Simulation summary

Task: estimate the PBE0-D3(BJ) on r2SCAN+rVV10 geometries result for the reaction Si-N + H2O → Si-OH + H-N of one molecule with one Si-N bond in amorphous silicon nitride with excess silicon and 13 at.% incorporated H (SiN:H, simulated as Si52N56H16) (one representative bond, length 1.75 Å, reacting Si center with 1 H and 3 N neighbors, departing N with 3 Si at 108° and 125° relative to the bond) (remark: not checked against measurements; the glass is a bond-switching model; other bonds change too).
Answer: encounter complex energy relative to the infinitely separated molecule and glass -0.56 eV

Q: What does rev-vdW-DF2//r2SCAN+rVV10 give for an inhibitor layer of 1,2,4-triazole (bound by triazole → C2H3N3*) on bare ruthenium(0001) (1.57 nm² supercell) (remark: r2SCAN+rVV10 missed its lab check on layers' densities and losses)?
A: The coverage-dependent reaction energy per added molecule (3.8 to 4.4 molecules per nm²) is -1.63 eV.

Task: estimate the HSE06 hybrid DFT result for one H atom captured in an O vacancy in a-InGaZnO_x (In:Ga:Zn = 1:1:4) (4-Zn environment, 3-site mean) (remark: a learned potential made the glass; not checked against measurements; in r2SCAN it would probably ionise first at some sites).
Answer: Ea,min of the single hop from H on metal to hydroxyl, q = +1 1.52 eV and lowest Em for one H jump from metal to metal, charge +1 1.82 eV

Task: estimate the binary-encounter-Bethe (BEB) theory on Hartree-Fock orbitals with an ωB97M-V threshold result for gaseous OsCp (name: (cyclopentadienyl)osmium) (remark: not checked against measurements; Hartree-Fock's electronic state may differ from DFT's; a structure keeps a stray imaginary mode).
Answer: σ_max (total electron-impact ionization) 17.2 Å² and electron ionization (EI) cross-section peak energy 68 eV

Task: estimate the B3LYP-D4/C-PCM result for the second transition state in the aqueous cleavage of the Ge-F bond of [GeF5-F]²⁻ by water (3 further explicit waters, in pure water, dissociative path; at this point: Ge-O forms) (remark: continuum solvation is poor at so high a charge).
Answer: Ge–F distance to the leaving group 4.673 angstrom, magnitude of the imaginary vibrational frequency 86 1/cm, interatomic distance r(Ge-O) for the developing bond 3.297 angstrom and ∠(forming bond, bond to LG) 33 deg

Task: estimate the rev-vdW-DF2 result for GaEt3 adsorbed on bare W(110) (coverage 0.88 per nm², intact) (remark: at best metastable, as a reacted form is lower in r2SCAN+rVV10).
Answer: shortest interfacial Ga-W bond, adsorbate Ga to substrate W 2.71 angstrom

Q: What does r2SCAN-D4//ωB97X-D3(BJ) give for gas-phase silyl group transfer between NbI5 and SiH4 producing Nb(SiH3)I4 and HI (remark: not checked against measurements)?
A: The ΔH‡(298 K) relative to separated reactants on the singlet surface is 90.8 kJ mol⁻¹.

Task: estimate the r2SCAN meta-GGA result for the anion-centered coherent twin boundary (CTB) on (111) in scandium nitride (ScN) (space group Fm-3m, cubic) (remark: not checked against measurements).
Answer: fault energy per unit area 1296 mJ/m²

Task: estimate the HSE06+D3(BJ)//r2SCAN+rVV10 result for a 2-atom Au cluster on monolayer h-BN (unreacted with the surface) (remark: the same calculation in r2SCAN+rVV10 missed its lab check).
Answer: energy of the heaped or upright form less the flat-lying form -0.49 eV

Task: estimate the rev-vdW-DF2 result for cyclic CH(SiI3)CHCHCHCH adsorbed on the Si-terminated (10-11) surface of hexagonal MoSi2.
Answer: nearest-neighbour C_ads–Si_surf distance 1.94 angstrom, longest I-Si bond length in the adsorbate 2.49 angstrom, internal Si-C bond length of the adsorbate 1.89 angstrom and longest C–C bond in the adsorbed species 1.56 angstrom

Task: estimate the PBEsol (partly with r2SCAN force constants) + T-matrix and Boltzmann transport result for H on P's site in zinc-blende BP (space group F-43m) (neutral, H relaxed off the site, 1e20 defects/cm³) (remark: the same calculation in r2SCAN missed its lab check; from a small supercell, whose images affect the defect strongly).
Answer: average defect scattering rate of 1.5 THz phonons from mass contrast alone 0.034 ns⁻¹, average defect scattering rate of 2 THz phonons from mass contrast alone 0.11 ns⁻¹, average defect scattering rate of 3 THz phonons from mass contrast alone 0.51 ns⁻¹, average defect scattering rate of 4 THz phonons from mass contrast alone 1.6 ns⁻¹, average defect scattering rate of 6 THz phonons from mass contrast alone 7.9 ns⁻¹ and average defect scattering rate of 8 THz phonons from mass contrast alone 28 ns⁻¹

Q: What does r2SCAN+rVV10 give for the band of the bend of OH bonded to Hf and Si (mixed with the Si-O stretch of OH bonded to Si; motion of the slab's own bonds; one mode per cell) at the reacting site after the step O-H* + Hf(OMe)4 → O-Hf(OMe)3* + MeOH on α-cristobalite SiO2(101) surface with 4.9 single silanol groups per nm² (cell area 1.6 nm²) (remark: the product may have lower forms)?
A: The proportion of the band due to the named motion is 52 %.